Computed values

Crystal; Symmetry; System; measured; Functional; Remark; Result
TiVC2; R-3m; -; -; DFT (LDA); doubtful: it includes the strain energy of another functional's geometry; ΔE_f -0.8 eV atom⁻¹
Ge3Si7; R3m; neutral Si-on-Ge antisite (site 3 of 3), 30-atom cell, Si-rich; -; DFT (LDA); doubtful: it includes the strain energy of another functional's geometry; defect formation energy 0.1 eV
CsCl-type AgCd (110); -; 4.7 Å film; bulk AgCd (Pm-3m): band gap = 0 eV (metallic, no gap); DFT-PBEsol; -; calculated bandgap 0.0 eV
Li5Sn2; R-3m; -; -; LDA (VWN); -; density of states within about 0.2 eV of the Fermi energy 0.177 states/eV per atom
In5PAs4; R3m; (11-20) surface, 6.4 Å film; -; DFT-PBEsol; -; calculated bandgap 0.4 eV
C15 NaAu2; -; Zn on the Au site (ZnAu), 1 in 16; -; DFT-PBE; doubtful: the k-mesh, or the interpolation on it, may be too coarse; density of states within about 0.4 eV of the Fermi energy 0.263 states/eV per atom
CoNiSi4; P4/mmm; neutral H interstitial (H_i), 24-atom cell; -; DFT-r2SCAN; -; density of states within about 0.4 eV of the Fermi energy 0.142 states/eV per atom
Ge3SiO8; C2/m; -; -; WC; -; atomic volume 9 Å³ per atom
ordered Ga0.75Al0.25N; P-43m; Pb on the Al site (PbAl), 1 in 4; -; DFT-r2SCAN; -; largest local spin magnetic moment μ_spin 0.148 μB
ordered InSe0.5S0.5; Pmn21; -; -; RPBE; doubtful: it includes the strain energy of another functional's geometry; ΔE_f -0.4 eV atom⁻¹
TaNbO5; Pm; N on the O site (NO) (site 5 of 5), 1 in 20; -; DFT-PBE; -; substitution energy E_sub 4.6 eV
Cu2O; Pn-3m; -; a = 4.27 Å (cubic, 300 K), density = 6.14 g/cm³ (cuprite, from specific gravity); DFT-PBEsol; -; "lattice constant a 4.249 Å; theoretical density 6.196 g/cm^3; average nearest-neighbour interatomic distance 1.840 Å; min. internuclear distance 1.840 Å"
stishovite (SiO2); P42/mnm; (100) surface, 6.4 Å film; SiO2 (amorphous): ionisation energy = 9.4 eV; DFT-PBE; -; ionization potential (IP) 8.7 eV
ordered In0.5Al0.5Sb; P-4m2; -; -; PBE+D3(BJ); -; bulk modulus 47 GPa
TiPtSi2; Pmn21; -; -; DFT-PBE; -; density of states within about 0.2 eV of the Fermi energy 0.351 states/eV per atom
ordered W0.5Mo0.5Te2; Cm; two-dimensional (2D) nanosheet, 1 layer; -; HSEsol; -; conduction band minimum below the vacuum level 3.7 eV
CuPt-ordered GaP0.5As0.5 (11-20); -; 7.8 Å film; -; DFT-PBE; doubtful: it includes the strain energy of another functional's geometry; surface energy per unit area 0.6 J/m2
TiGeSi; C2/c; (001) surface, 10.9 Å film; -; DFT-PBEsol; -; work function 4.0 eV
Si2GeN4 (010); P21/m; 7.5 Å film; -; DFT-PBE; -; surface energy per unit area 2.4 J/m2
ScZnInO4 (11-20); R3m; 6.8 Å film; -; DFT-r2SCAN; -; conduction band minimum below the vacuum level 3.3 eV
VCl3; R-3; two-dimensional (2D) nanosheet, 2 layers; -; PBE+D3(BJ); -; "average nearest-neighbour interatomic distance 2.372 Å; z_max − z_min of the atomic positions 8.550 Å; average interlayer distance d 5.810 Å"
Li4PH; I41/a; (001) surface, 6.0 Å film; -; HSE06@PBE; -; conduction band minimum below the vacuum level 1.6 eV
NbReSi (10-10); P-62m; 11.9 Å film; -; DFT-PBE; -; density of states within about 0.2 eV of the Fermi energy 0.524 states/eV per atom
Fe3NiB2; Fmm2; -; -; DFT-PBEsol; -; "lattice constant a 4.164 Å; b lattice parameter 7.036 Å; lattice parameter c 7.094 Å; theoretical density 7.920 g/cm^3; average nearest-neighbour interatomic distance 2.118 Å; min. internuclear distance 2.082 Å"